DFT results

formula; functional; remark; result
SiH2Cl2* dissociation to SiH2Cl* + Cl* at the (111) surface of molybdenum; harmonic transition-state theory on RPBE//rev-vdW-DF2; it probably has a faster way to split; "log10 of the forward rate coefficient in s⁻¹ at 200 °C 11.6; log10 of the forward rate coefficient in s⁻¹ at 300 °C 11.8; log10 of the forward rate coefficient in s⁻¹ at 400 °C 11.9; log10 of the reverse rate constant in s⁻¹ at 300 °C, per site at unit coverages -5.8; log10 of the reaction probability per incident gas molecule at 300 °C 0.0"
the reaction BHOH* → BOH* + H* on Ru(0001); harmonic transition-state theory on RPBE//rev-vdW-DF2; a bond is so stretched that an adsorbate may be little more than its pieces; "log10 of the forward rate coefficient in s⁻¹ at 200 °C 13.0; log10 of the forward rate coefficient in s⁻¹ at 300 °C 13.1; log10 of the forward rate coefficient in s⁻¹ at 400 °C 13.1"